- β-Si3N4, pair made of a substitutional C impurity at the N site and a substitutional C impurity at the N site, charge -1, spin 1/2, on the N site with 3 Si at a mean 1.73 Å and the N site with 3 Si at a mean 1.73 Å, about C3h symmetry, nucleus: N with 3 Si at 1.70 to 1.74 Å, 2.89 Å from the atom with the most spin, mean of 3 alike: r²SCAN on HSE06 geometries (remark: this charge is never the stable one) quadrupolar coupling constant CQ for nitrogen-14 -2.11 MHz, net spin within the atom's Voronoi cell 0.002 electrons